| Formula | measured | Functional | Remark | Result |
|---|---|---|---|---|
| largely disordered PbW on amorphous HfO2 with 7 O/nm² between them | - | r2SCAN with HSE06 band edges | a learned potential made the glass; doubtful | hole barrier 3.405 eV |
| a-Ti0.6Er0.4O1.8/GaN interface | - | r2SCAN with hybrid band edges | a learned potential made the glass; 4f levels left out | hole barrier 1.017 eV |
| amorphous Sc0.8Zn0.2O1.4 on GaN | - | r2SCAN with hybrid band edges | a learned potential made the glass | hole barrier 0.891 eV |
| a-Si3N4/4H-SiC (0001) interface | the interface of SiC with Si3N4: valence band offset 0.6 eV (SiC's edge is the higher, film, 6H-SiC (0001) with graphene interlayer, XPS) | r2SCAN with dielectric-dependent hybrid r2SCAN band edges | this method missed its lab check | hole barrier 0.56 eV; photoemission threshold 4.25 eV |
| a-ZrO2 covered by crystalline ZrC, with 7 O/nm² at the interface | - | r2SCAN with HSE06 band edges | a learned potential made the glass; doubtful | hole barrier 4.136 eV |
| a-Pr2Zr2O7/GaN interface | - | r2SCAN with hybrid band edges | a learned potential made the glass; 4f levels left out | hole barrier 0.726 eV |
| a-Al2O3 covered by NbNi | - | r2SCAN with HSE06 band edges | a learned potential made the glass; doubtful | hole barrier 4.471 eV |
| a-HfO2 covered by GaZr | - | r2SCAN with HSE06 band edges | a learned potential made the glass; doubtful | hole barrier 4.256 eV |
| a-B0.8Hf0.2O1.6/4H-SiC interface | - | r2SCAN with hybrid band edges | a learned potential made the glass | hole barrier 3.433 eV |
| crystalline Mg3Zr on amorphous Al2O3 with 7 O/nm² between them | - | r2SCAN with HSE06 band edges | a learned potential made the glass; doubtful | hole barrier 5.201 eV |
| a-HfO2 covered by crystalline NbVN2, with 2 O/nm² at the interface | - | r2SCAN with HSE06 band edges | a learned potential made the glass; doubtful | hole barrier 3.58 eV |
| a-Al2O3 covered by largely disordered Tc3Ba, with 7 O/nm² at the interface | - | r2SCAN with HSE06 band edges | a learned potential made the glass; doubtful | hole barrier 5.117 eV |
| a-HfO2 covered by InMo | - | r2SCAN with HSE06 band edges | a learned potential made the glass; doubtful | hole barrier 3.86 eV |
| a-HfO2 covered by crystalline Hf3NbN4 | - | r2SCAN with HSE06 band edges | a learned potential made the glass; doubtful | hole barrier 4.446 eV |
| amorphous La0.9Hf0.1O1.13N0.28 on 4H-SiC | - | r2SCAN with hybrid band edges | a learned potential made the glass | hole barrier 0.285 eV |
| a-ZrO2 covered by crystalline CdW | - | r2SCAN with HSE06 band edges | a learned potential made the glass; doubtful | hole barrier 4.037 eV |
| a-AlN/Si (001) interface | the interface of Si with AlN: valence band offset 2.8 eV (in size, film, XPS) | r2SCAN with dielectric-dependent hybrid r2SCAN band edges | a learned potential made the glass; doubtful; this method failed its lab check | hole barrier 2.19 eV |
| SiO2/Ge0.5Si0.5 (001) interface | - | r2SCAN with HSE06 band edges | a learned potential made the glass; doubtful; this method missed its lab check | hole barrier 3.68 eV |
| a-ZrO2 covered by crystalline Mg3Mo | - | r2SCAN with HSE06 band edges | a learned potential made the glass; doubtful | hole barrier 4.291 eV |
| a-ZrO2 covered by Pb3Ti | - | r2SCAN with HSE06 band edges | a learned potential made the glass; doubtful | hole barrier 4.067 eV |
| a-ZrO2 covered by crystalline W3HfC4 | - | r2SCAN with HSE06 band edges | a learned potential made the glass; doubtful | hole barrier 3.918 eV |
| a-Al2O3 covered by PtSi | - | r2SCAN with HSE06 band edges | a learned potential made the glass; doubtful | hole barrier 3.877 eV |
| a-HfSiO4 covered by crystalline NbTaC2, with 2 O/nm² at the interface | - | r2SCAN with HSE06 band edges | a learned potential made the glass; doubtful | hole barrier 3.572 eV |
| a-ZrO2 covered by largely disordered AlZr, with 7 O/nm² at the interface | - | r2SCAN with HSE06 band edges | a learned potential made the glass; doubtful | hole barrier 4.322 eV |